compound; symmetry; method; remark; result
Sr2NBr; R-3m; G0W0 with spin-orbit coupling; -; calculated band gap Eg 3.23 eV
LiSbS2; Fdd2; HSE; -; calculated band gap Eg 1.04 eV
zirconium nickel phosphide Zr2Ni12P7; P-6; r²SCAN; -; "volumetric mass density 7.42 g/cm^3; formation energy with respect to competing phases 1 meV atom⁻¹; E_coh 5.11 eV atom⁻¹; DOS at the Fermi level 0.35 per eV per atom"
Tm2Ag4Zn3; Fmmm; r²SCAN; -; heat of formation -0.33 eV atom⁻¹
Ga3AsO6; P-3; r2SCAN+D4; without LO-TO splitting; highest optical phonon frequency at Γ 780 cm-1
In2(CN2)3; R-3c; r²SCAN; -; "ion-clamped dielectric constant 3.82; frequency of the lowest-lying optic mode at the zone centre 55 cm-1; highest zone-centre phonon wavenumber with the longitudinal-optical (LO) correction 2261 cm-1; lowest polar phonon frequency 143 cm-1; static birefringence 1.27"
titanium tin hydride Ti3SnH2; P4_2/mmc; r²SCAN; -; heat of formation -0.48 eV atom⁻¹
Sr2Pd3P3; Immm; r²SCAN; -; "net transport spin polarization along the majority-spin direction 0.0 %; lowest Drude plasma frequency in any crystal direction 1.85 eV; max. eigenvalue of the ωp tensor 3.70 eV; resistivity–mean free path product 28.3 10⁻¹⁶ Ω m²; minimum ρλ over the transport axes 21.0 10⁻¹⁶ Ω m²; highest ρλ among the transport axes 68.3 10⁻¹⁶ Ω m²"